Calculated properties

When Ta2Co (space group I4/mcm) (r2SCAN structure) is calculated with r2SCAN + Boltzmann transport with a constant relaxation time (remark: this method missed its lab check on Hall coefficients for a constant mean free path), the ordinary low-field Hall coefficient RH for B ∥ a at 295 K (negative for electrons) is 2.73 ×10⁻¹⁰ m³/C, the ordinary Hall coefficient R0 in the low-field limit (T = 295 K, H ∥ c, negative for electrons) is -1.86 ×10⁻¹⁰ m³/C and the direction-averaged ordinary low-field Hall coefficient RH at 295 K (negative for electrons) is 1.20 ×10⁻¹⁰ m³/C.
When XeF2 on a (2×2)-O overlayer at fcc hollows on Ir(111), θ_O = 1/4 ML (molecular adsorption, coverage 0.98 nm⁻²) is calculated with r2SCAN+rVV10 (remark: not checked against measurements; at best metastable, as a reacted form is lower in r2SCAN+rVV10), the ΔE_ads (negative means binding) is -0.47 eV.
We ran DD-r2SCAN on silicon-site technetium in zinc-blende Si0.5Ge0.5 (space group No. 216) (alloy with ordered site occupancy, spin-only moment 2 μ_B at charge state +1, 1 μ_B at charge state 0) and found that its (0/+1) defect level above the top of the valence band is 0.07 eV and its (0/+1) defect level below the bottom of the conduction band is 1.03 eV.
When H occupying an interstitial site at a (3,1)-type single Shockley fault lying in the (0001) plane of hexagonal SiC (space group No. 186) (4H, Zhdanov symbol read toward the Si-face, q = +1, referenced to its lowest-energy site in bulk on the low-energy side of the polar stacking fault) is calculated with HSE06 on r2SCAN geometries (VASP) (remark: not checked against measurements; a relaxation didn't converge; uncertain by about 0.005 eV from the potential step across the fault), the relative energy of the site coordinated by 1 C, 2.3 Å from the fault centre towards the anion-terminated face is 0.006 eV.